Calculated properties

| crystal | symmetry | system | theory | remark | result |
|---|---|---|---|---|---|
| 3C-SiC | F-43m | P on Si's site next to a vacancy of C, 3C polytype, charge +2, spin 1/2, about C3v symmetry, nucleus: Si with 4 C at 1.88 to 1.91 Å, 6.27 Å from the atom with the most spin, mean of 3 alike | DD-PBE0 on HSE06 geometries | the isotropic part lacks core polarization | isotropic HFCC of ²⁹Si -3.40 MHz; A_dip(²⁹Si) (A∥ = A_iso + 2A_dip) -0.76 MHz |
| 4H-SiC (P63mc) with Mg on 6.25% of the C sites (3.0×10²¹ cm⁻³) | - | periodic array of neutral dopants, site beside 4 Si (quasi-cubic), at the undoped r2SCAN lattice, site symmetry 1, no spin-orbit coupling | TASK on r2SCAN geometries | not checked against measurements; the structure may be peculiar to so small a cell; another form is close in energy, and other methods may prefer it; the conduction band edge is ill-defined | E(lowest split CBM level, doped) − E_CBM(undoped) -0.736 eV; spectral weight of the lowest level of the split conduction band edge 8 %; dopant-induced shift of the second-lowest CBM sublevel -0.159 eV; spectral weight of the second-lowest level formed by splitting of the conduction band edge E_c 24 %; change in energy on doping of the third-lowest component of the split conduction band edge -0.047 eV; share of spectral weight in the third-lowest sublevel of the split CBM 16 % |
| C | Fd-3m | Al on C's site at the 90° Shockley partial, Burgers vector 1/6⟨112⟩, line along ⟨110⟩, glide plane (111), core structure: glide set, with the double-period reconstruction, one defect per 10.1 Å of line | DFT-r2SCAN | this method missed its lab check in Si | defect–dislocation binding energy for q = -1, positive for attraction 3.46 eV; defect–dislocation binding energy for q = 0, positive for attraction 3.53 eV |
| gas-phase dissociation LaH(iPr)2 → LaH(iPr) + iPr | - | - | CCSD(T)//ωB97X-D3(BJ) | not checked against measurements | bond dissociation energy D_0 2.53 eV |
| CH₃NC(CH₃)NCH₂ adsorbate on NiAl(100), Al-terminated | - | - | optB88-vdW//rev-vdW-DF2 | the same calculation in rev-vdW-DF2 missed its lab check | adsorbate binding energy (negative = attractive) -4.35 eV; E_form (ref. CH₄(g), NH₃(g), H₂(g)) 1.68 eV |
| substitutionally Br-doped HfS₂ (P-3m1, 2.08% of S sites, 6.2×10²⁰ cm⁻³) | - | layered bulk, neutral dopants in a periodic supercell, undoped r2SCAN+rVV10 lattice parameters, without SOC | TASK on r2SCAN+rVV10 geometries | not checked against measurements | Fermi velocity relative to that of the undoped band, corrected for supercell zone folding 0.96; fraction of spectral weight remaining in the unfolded band at the Fermi surface (FS) 86 %; site-projected band weight on Br (Fermi surface) 0.2 %; Fermi-surface band character from the original atom on the dopant site, before substitution 0.4 % |
| reaction Ir(C2H4)2(acac)* → Ir(CH3C(O)CC(CH3)O)(C2H4)2* + H* on Ir(211) precovered with 7.7 NH per nm² | - | 1.82 nm² cell, acac: acetylacetonate | rev-vdW-DF2 | this method missed its lab check on clean surfaces' barriers; the barrier may be far too high, as the path may not begin at the reactant's lowest pose; it binds differently on the clean surface | TS energy shift, covered minus clean surface, gas-referenced 2.72 eV |
| interstitial H in the Si₂N₂O/Si(001) interface region | - | 0.5 Å into Si, measured from interface 1, 1 Si bonds (q = +1), 1 Si bonds (q = -1) | DFT-r2SCAN | one site in one model; includes a wider rearrangement of the stack; not converged with the cell's size; the same calculation in HSE06 missed its lab check | Fermi energy relative to the Si VBM at which charge states +1 and -1 are equally stable 0.45 eV |
| β-Si₃N₄(0001) with 6.0 NH₂/nm² and 6.0 NH/nm² | - | band of the wag of NH2 bonded to Hf and Si (mixed with the skeletal bend at Si bonded to four N; the lower in wavenumber of 2 such; one mode per cell) at the reacting site after the step N-HfCl(NH2)2* + NH3 → N-Hf(NH2)3* + HCl (earlier: HfCl4 binds at N-H and loses Cl as HCl, then NH3 replaces the grafted group's Cl with NH2, releasing HCl (twice)), computational cell 1.5 nm² in area | r2SCAN+rVV10 | such values missed their lab check in r2SCAN+rVV10; the product may have lower forms; less sure, as it couples to atoms that were held | harm. freq. 773 cm-1 |
| the reaction Cu(dmap)2* → Cu(dmap)* + dmap* on Al/Cu-terminated θ-CuAl2(101) | - | dmap: 1-dimethylamino-2-propoxide | harmonic transition-state theory on rev-vdW-DF2 | this method missed its lab check on barriers; it probably has a faster way to split | log10 of the reverse rate constant in s⁻¹ at 300 °C, per site at unit coverages -1.1; log10 γ at 300 °C, γ = reaction probability per gas-surface collision 0.0 |
| the reaction CH3OH* → CH2OH* + H* on Al/Ru-terminated RuAl(110) | - | - | RPBE//rev-vdW-DF2 | - | energy barrier for the surface reaction from the adsorbed initial state 0.85 eV; E_TS − E(gas-phase reactant) 0.69 eV |
| the aqueous oxidation of the Si-Si bond of SiF-Si across the dimer of a nine-atom cage cut from Si(100) and capped with H (a cluster model of silicon) by HO2⁻ | - | 3 further explicit waters, etchant at 1 mol/L, multistep oxidation | ωB97M-V/SMD//B3LYP-D4 | this method missed its lab check; rough, as its top isn't a saddle | maximum Gibbs energy rise from the reactants or any minimum to a later transition state at 25 °C 26.1 kJ/mol; per-bond log10 TST rate (rate in s⁻¹) for 1 M etchant at T = 25 °C 8.2; common logarithm of the per-bond second-order rate constant k_2 in L mol⁻¹ s⁻¹ (Eyring theory, 25 °C, infinite dilution) 8.2 |